First-principles data

Calculations on AgCu<sub>5</sub>Sn<sub>2</sub> in Pmm2 (-0.8% biaxial strain in the (001) plane) with GGA-PBEsol (remark: doubtful: the k-mesh, or the interpolation on it, may be too coarse) yield an E<sub>strain</sub> of 0.937 meV/atom. With GGA-PBEsol, we obtain for BAlP2 in P-4m2 (+4.5% shear strain between [110] and [001]) an E<sub>strain</sub> of 8.643 meV/atom and a tangential stress of 3.913 GPa. Calculations on ordered Hf<sub>0.5</sub>Ti<sub>0.5</sub>O<sub>2</sub> in Pmmm (+2% biaxial strain in the (001) plane, other dimensions held) with GGA-PBEsol yield an E<sub>strain</sub> of 16.28 meV/atom and a mean in-plane stress σ<sub>∥</sub> (positive = tensile) of 11.19 GPa. Calculations on 4H-silicon carbide (-2.4% uniaxial strain along [0001]) with GGA-PBEsol yield an E<sub>strain</sub> of 10.27 meV/atom and a σ (uniaxial, tension positive) of -13.27 GPa. Calculations on C15 Ru<sub>2</sub>Th (-1% biaxial strain in the (001) plane) with CHGNet 0.3.0 (machine-learned potential) yield an E<sub>strain</sub> of 0.021 meV/atom and a mean in-plane stress σ<sub>∥</sub> (positive = tensile) of 0.002 GPa. With SevenNet-0 (machine-learned potential), we obtain for AlCo<sub>2</sub>Ti in P4/mmm (-1.5% uniaxial strain along [001]) an E<sub>strain</sub> of 0.646 meV/atom and a σ (uniaxial, tension positive) of -1.070 GPa. Calculations on ordered W<sub>0.25</sub>Mo<sub>0.75</sub>Se<sub>0.5</sub>Te<sub>1.5</sub> in Pm (-1% biaxial strain in the (001) plane) with rev-vdW-DF2 yield an E<sub>strain</sub> of 2.621 meV/atom and a mean in-plane stress σ<sub>∥</sub> (positive = tensile) of -1.689 GPa. With GGA-PBE, we obtain for AlInO<sub>6</sub>Zn<sub>3</sub> in R3m (+1% biaxial strain in the (0001) plane) an E<sub>strain</sub> of 1.809 meV/atom and a mean in-plane stress σ<sub>∥</sub> (positive = tensile) of 2.378 GPa. With GGA-PBE, we obtain for cubic barium titanium oxide in Pm-3m (+5.4% shear strain between [110] and [001]) an E<sub>strain</sub> of 14.00 meV/atom and a tangential stress of 6.378 GPa. Calculations on C40 niobium disilicide (-3.6% biaxial strain in the (0001) plane, other dimensions held) with MACE-MPA-0 (machine-learned potential) yield an E<sub>strain</sub> of 63.46 meV/atom and a mean in-plane stress σ<sub>∥</sub> (positive = tensile) of -21.20 GPa. Calculations on ScTlSe2 in R-3m (-2.4% uniaxial strain along [0001]) with PET-OMat-S (machine-learned potential) yield an E<sub>strain</sub> of 3.110 meV/atom and a σ (uniaxial, tension positive) of -1.538 GPa. Calculations on AsInNi<sub>6</sub> in P4/mmm (-1.5% biaxial strain in the (001) plane) with GGA-PBE yield an E<sub>strain</sub> of 4.009 meV/atom and a mean in-plane stress σ<sub>∥</sub> (positive = tensile) of -3.503 GPa. Calculations on In3GaAl2N6 in P3m1 (+1.5% uniaxial strain along [1-100], other dimensions held) with PET-MAD-S 1.6+D3(BJ) (machine-learned potential) yield an E<sub>strain</sub> of 2.442 meV/atom and a σ (uniaxial, tension positive) of 4.014 GPa. Calculations on Sc3AlN4 in Pmmm (-0.75% biaxial strain in the (100) plane) with GGA-PBEsol yield an E<sub>strain</sub> of 2.049 meV/atom and a mean in-plane stress σ<sub>∥</sub> (positive = tensile) of -3.949 GPa. With SevenNet-l3i5 (machine-learned potential), we obtain for Fe3Co3Pd2Ni4 in Cm (+1.2% uniaxial strain along [100]) an E<sub>strain</sub> of 1.023 meV/atom and a σ (uniaxial, tension positive) of 2.320 GPa. Calculations on thenardite (anhydrous sodium sulfate) (+3% biaxial strain in the (001) plane) with WC yield an E<sub>strain</sub> of 6.045 meV/atom and a mean in-plane stress σ<sub>∥</sub> (positive = tensile) of 2.309 GPa.